Compound, Symmetry, Case, Theory, Result
rutile SnO₂, -, (100)-plane biaxial strain: -3.6%, GGA-PBEsol, lowest optical phonon at the zone centre (negative if imaginary) 125.2 cm⁻¹
Y₃Ru₂Zn, "P4/mmm, #123", -, GGA-PBEsol, density of states within about 0.2 eV of the Fermi level 0.672 states/eV per atom; shear modulus (Hill average) 41.22 GPa; Young's modulus (Hill average) 108.0 GPa; elastic constant C11 173.7 GPa; elastic constant C12 64.90 GPa; elastic constant C13 63.40 GPa
Li₄Zn₄As₃P, "Cm, #8", -, GGA-PBEsol, volume 15.9 Å³/atom
TaO₂, "P4₂/mnm, #136", in the VO₂ lattice, HSE, density of states within about 0.2 eV of the Fermi level 0.333 states/eV per atom
PtSiS, "Pca2₁, #29", P = 15 GPa, GGA-PBEsol, lowest optical phonon at the zone centre (negative if imaginary) 123.7 cm⁻¹; mean electronic relative permittivity 14.21; long-wavelength refractive index (mean over directions) 3.770
In₂SnS, "I4̄2d, #122", -, PET-OMat-S (machine-learned potential), bulk modulus 35 GPa
MgAu₂ZnAl, "P3m1, #156", -, r2SCAN-L, density of states within about 0.2 eV of the Fermi level 0.246 states/eV per atom
CdHgSe₂, "P4/mmm, #123", -, r²SCAN, volume 23.3 Å³/atom